First-principles data

According to r2SCAN+rVV10, Ba-doped monoclinic HfO₂ (P21/c) with Ba on 6.25% of cation sites and charge-compensating vacancies on 3.12% of O sites (epitaxial constraint: polar phase (001), biaxial strain +2%, orientation of lowest energy for this phase, 1 SQS, Hf₃₀Ba₂O₆₂) (remark: the monoclinic phase is strongly distorted) has a monoclinic angle of 97.6 degrees, a volume per cation site of 35.10 Å³ and a mean in-plane stress (positive if tensile) of -0.1 GPa.
According to r2SCAN+rVV10, Lu-doped monoclinic HfO₂ (P21/c) with Lu on 6.25% of cation sites and charge-compensating vacancies on 1.56% of O sites (epitaxial constraint: polar phase (001), biaxial strain 0%, orientation of lowest energy for this phase, 1 SQS, Hf₃₀Lu₂O₆₃) has a monoclinic angle of 98.7 degrees, a volume per cation site of 34.25 Å³ and a mean in-plane stress (positive if tensile) of -0.9 GPa.
According to r2SCAN+rVV10, monoclinic P21/c HfO₂ co-doped with Gd (12.5%) and Ta (12.5%) on the cation sublattice (σ = 0, single SQS configuration, Hf₂₄Gd₄Ta₄O₆₄) has a monoclinic angle of 99.0 degrees and a volume per cation site of 34.73 Å³.
At the r2SCAN+rVV10 level, Nd-doped monoclinic ZrO₂ (P21/c) with Nd on 18.8% of cation sites and charge-compensating vacancies on 4.69% of O sites (σ = 0, single SQS configuration, Zr₂₆Nd₆O₆₁) shows a monoclinic angle of 97.2 degrees and a volume per cation site of 36.52 Å³.
According to r2SCAN+rVV10, Hf₀.₅Zr₀.₅O₂ in the monoclinic P21/c phase with cation-site fractions of 6.25% Ga and 6.25% Sc and a compensating O-site vacancy fraction of 3.12% (σ = 0, single SQS configuration, Hf₁₄Zr₁₄Ga₂Sc₂O₆₂) has a monoclinic angle of 98.8 degrees and a volume per cation site of 34.29 Å³.
According to r2SCAN+rVV10, ZrO₂ (monoclinic, P21/c) with an overall Y cation-site occupancy of 12.5%, a compensating O-site vacancy fraction of 3.12% and dopants filling in sequence consecutive cation planes parallel to the polar phase's ac plane (variable-cell relaxation to zero stress, Zr₂₈Y₄O₆₂ supercell) has a monoclinic angle of 98.7 degrees and a volume per cation site of 35.62 Å³.
According to r2SCAN+rVV10, La-doped monoclinic Hf₀.₅Zr₀.₅O₂ (P21/c) with La on 6.25% of cation sites and charge-compensating vacancies on 1.56% of O sites (σ = 0, single SQS configuration, Hf₁₅Zr₁₅La₂O₆₃) has a monoclinic angle of 98.6 degrees and a volume per cation site of 35.14 Å³.
According to r2SCAN+rVV10, Sm-doped monoclinic Hf₀.₅Zr₀.₅O₂ (P21/c) with Sm on 12.5% of cation sites and charge-compensating vacancies on 3.12% of O sites (σ = 0, single SQS configuration, Hf₁₄Zr₁₄Sm₄O₆₂) has a monoclinic angle of 98.7 degrees and a volume per cation site of 35.61 Å³.
According to r2SCAN+rVV10, monoclinic (P21/c) HfO2 with Lu on 18.8% of the cation sites and compensating vacancies on 4.69% of the O sites (stress-free, one quasi-random Hf26Lu6O61 cell) has a monoclinic angle of 98.9 degrees and a volume per cation site of 34.97 Å³.
At the r2SCAN+rVV10 level, P21/c HfO₂ (polar-phase (001) in-plane lattice, ε∥ = 0%, this phase in its lowest-energy epitaxial orientation) shows a monoclinic angle of 98.7 degrees, a volume per cation site of 34.01 Å³ and a mean in-plane stress (positive if tensile) of -0.7 GPa.
At the r2SCAN+rVV10 level, monoclinic (P21/c) Hf0.5Zr0.5O2 with Sr on 3.12% of the cation sites and compensating vacancies on 1.56% of the O sites (clamped to the polar phase's (001) plane at -1% biaxial strain, in its own lowest orientation, one quasi-random Zr16Hf15SrO63 cell) shows a monoclinic angle of 98.1 degrees, a volume per cation site of 34.24 Å³ and a mean in-plane stress (positive if tensile) of -5.1 GPa.
At the r2SCAN+rVV10 level, scandium and fluorine co-doped monoclinic ZrO₂ (P21/c) with cation-site and anion-site dopant fractions of 12.5% and 6.25% respectively (σ = 0, single SQS configuration, Zr₂₈Sc₄O₆₀F₄) shows a monoclinic angle of 99.3 degrees and a volume per cation site of 35.06 Å³.
According to r2SCAN+rVV10, monoclinic Hf₀.₅Zr₀.₅O₂ (P21/c) alloyed with Sn at 6.25% of the metal sites (epitaxial constraint: polar phase (001), biaxial strain +2%, orientation of lowest energy for this phase, 1 SQS, Hf₁₅Zr₁₅Sn₂O₆₄) has a monoclinic angle of 99.3 degrees, a volume per cation site of 34.85 Å³ and a mean in-plane stress (positive if tensile) of 0.0 GPa.
According to r2SCAN+rVV10, monoclinic HfO₂ (space group P21/c) with 25% Zr on the cation sublattice, the dopants stacked plane by plane in adjacent cation planes perpendicular to the c axis of the polar phase (variable-cell relaxation to zero stress, Hf₂₄Zr₈O₆₄ supercell) has a monoclinic angle of 99.2 degrees and a volume per cation site of 34.44 Å³.
According to r2SCAN+rVV10, monoclinic (P21/c) Hf0.25Zr0.75O2 with Ce on 6.25% of the cation sites (stress-free, one quasi-random Zr23Hf7Ce2O64 cell) has a monoclinic angle of 99.0 degrees and a volume per cation site of 35.35 Å³.
According to r2SCAN+rVV10, Y-doped monoclinic Hf₀.₅Zr₀.₅O₂ (P21/c) with Y on 6.25% of cation sites and charge-compensating vacancies on 1.56% of O sites (σ = 0, single SQS configuration, Hf₁₅Zr₁₅Y₂O₆₃) has a monoclinic angle of 99.3 degrees and a volume per cation site of 35.15 Å³.
According to r2SCAN+rVV10, monoclinic P21/c Hf₀.₅Zr₀.₅O₂ co-doped with La (12.5%) and Ta (12.5%) on the cation sublattice (σ = 0, single SQS configuration, Hf₁₂Zr₁₂La₄Ta₄O₆₄) has a monoclinic angle of 98.4 degrees and a volume per cation site of 35.52 Å³.
At the r2SCAN+rVV10 level, monoclinic (P21/c) HfO2 with Be on 9.38% of the cation sites and compensating vacancies on 4.69% of the O sites (stress-free, one quasi-random Hf29Be3O61 cell) shows a monoclinic angle of 99.1 degrees and a volume per cation site of 34.16 Å³.
At the r2SCAN+rVV10 level, monoclinic HfO₂ (P21/c) alloyed with Ti at 6.25% of the metal sites (epitaxial constraint: polar phase (001), biaxial strain 0%, orientation of lowest energy for this phase, 1 SQS, Hf₃₀Ti₂O₆₄) shows a monoclinic angle of 98.7 degrees, a volume per cation site of 33.72 Å³ and a mean in-plane stress (positive if tensile) of -0.3 GPa.
According to r2SCAN+rVV10, monoclinic (P21/c) ZrO2 with Er on 6.25% of the cation sites and compensating vacancies on 1.56% of the O sites (stress-free, one quasi-random Zr30Er2O63 cell) has a monoclinic angle of 99.2 degrees and a volume per cation site of 35.48 Å³.
According to r2SCAN+rVV10, monoclinic (P21/c) ZrO2 with Si on 6.25% of the cation sites (clamped to the polar phase's (001) plane at -1% biaxial strain, in its own lowest orientation, one quasi-random Zr30Si2O64 cell) (remark: the monoclinic phase is strongly distorted) has a monoclinic angle of 100.6 degrees, a volume per cation site of 34.88 Å³ and a mean in-plane stress (positive if tensile) of -1.9 GPa.
At the r2SCAN+rVV10 level, monoclinic (P21/c) ZrO2 with Ba on 3.12% of the cation sites and compensating vacancies on 1.56% of the O sites (stress-free, one quasi-random Zr31BaO63 cell) shows a monoclinic angle of 98.8 degrees and a volume per cation site of 35.25 Å³.
At the r2SCAN+rVV10 level, Sb-doped monoclinic Hf₀.₅Zr₀.₅O₂ (P21/c) with Sb on 18.8% of cation sites and charge-compensating vacancies on 4.69% of O sites (σ = 0, single SQS configuration, Hf₁₃Zr₁₃Sb₆O₆₁) shows a monoclinic angle of 98.2 degrees and a volume per cation site of 35.86 Å³.
According to r2SCAN+rVV10, monoclinic P21/c ZrO₂ co-doped with Y (6.25%) and Nb (6.25%) on the cation sublattice (σ = 0, single SQS configuration, Zr₂₈Y₂Nb₂O₆₄) has a monoclinic angle of 99.0 degrees and a volume per cation site of 35.12 Å³.